compound	space group	system	method	remark	result
CrAlF6	P-31c	In substituting for Al, 1 in 6	r2SCAN	-	total magnetic moment per cell 18 μB; max. atomic spin moment m_s 2.531 μB
americium oxide AmO2	Fm-3m	neutral O monovacancy, 24-atom supercell	HSE12s	-	total magnetic moment per cell 42 μB; max. atomic spin moment m_s 5.050 μB
BaVS2O8	R-3	neutral O monovacancy (3-fold site), 36-atom supercell	r²SCAN+D3(BJ)	-	total magnetic moment per cell 9 μB; max. atomic spin moment m_s 2.419 μB
Ba3In2O5Cl2	I4/mmm	neutral Cl monovacancy, 24-atom supercell	r2SCAN	doubtful	total magnetic moment per cell 0.375 μB; max. atomic spin moment m_s 0.015 μB
thallium gallium fluoride TlGaF6	R-3	neutral F monovacancy, 32-atom supercell	PBEsol	-	total magnetic moment per cell 0.926 μB; max. atomic spin moment m_s 0.231 μB
hafnium vanadium oxide Hf3VO8	C2/m	neutral O monovacancy (site 1 of 3), 36-atom supercell	TASK	-	total magnetic moment per cell 5 μB; max. atomic spin moment m_s 1.742 μB
NiZnGeO4	Cmcm	substitutional F on the O site (3-fold site), 12.5% F doping	r²SCAN+SOC	not the ground state	total magnetic moment per cell 3.011 μB; max. atomic spin moment m_s 1.686 μB; magnitude of the largest atomic orbital magnetic moment 0.084 μB
AgBi3O4Br2	Amm2	substitutional Ge on the Bi site (site 2 of 3), 1-in-9 replacement	r2SCAN	-	total magnetic moment per cell 1 μB; max. atomic spin moment m_s 0.196 μB
cubic pyrochlore Ca2Nb2O7	-	substitutional K on the Nb site, 1-in-8 replacement	PBEsol	-	total magnetic moment per cell 4 μB; max. atomic spin moment m_s 0.440 μB
ordered AlP0.25As0.25Sb0.5	R3m	neutral Al antisite on the Sb site (site 2 of 2), 32-atom supercell	r2SCAN	doubtful	total magnetic moment per cell 0.216 μB; max. atomic spin moment m_s 0.026 μB
C	Fd-3m	Ga at a substitutional site, 1-in-54 replacement	v2-sregTM	doubtful: the moment doesn't fit the electron count, so bands are partly filled on this k-mesh	total magnetic moment per cell 0.773 μB; max. atomic spin moment m_s 0.133 μB
zirconium iodide ZrI2	-	neutral I monovacancy (site 2 of 2) in a sheet, 36-atom supercell	r2SCAN	-	total magnetic moment per cell 1 μB; max. atomic spin moment m_s 0.138 μB